Computed values

Within HSE06@PBE, Ge2HfN4 (Pm, no. 6) is found to have a theoretical band gap Eg of 2.75 eV. Within DFT-LDA, γ-SnF2 (P41212) (+3% uniaxial strain along [001]) is found to have a direction-averaged hole mass mh (harmonic mean) of 1.857 m0. Within r²SCAN0, Al2MgSiO6 (P-3m1, no. 164) ((0001)-plane biaxial strain: +3%, cell clamped out of plane) is found to have a theoretical Eg^dir of 3.404 eV. Within PBE+U, VLa2CaO6 (R-3, no. 148) is found to have a V/N of 13.7 Å³ per atom. Within DFT-LDA, Zn3Zr (Fm-3m, no. 225) is found to have a theoretical band gap Eg of 0.00 eV. Within r2SCAN meta-GGA, NbWC (P3m1, no. 156) (same cell size and shape as TaNbC) is found to have a D(E) averaged from about 0.2 eV below to about 0.2 eV above EF of 0.386 states/eV per atom and an average Fermi velocity of 6.261 10⁵ m/s. Within GW (G0W0 from PBE), cubic perovskite MgAgF3 (same cell size and shape as NaMgF3) is found to have a theoretical band gap Eg of 5.06 eV. CrMoW2N4 (P-3m1, no. 164) was studied in AM05 (remark: doubtful: the average over energy may be far from the value at the Fermi level itself, and can even change the other way), where its D(E) averaged from about 0.2 eV below to about 0.2 eV above EF equals 0.479 states/eV per atom.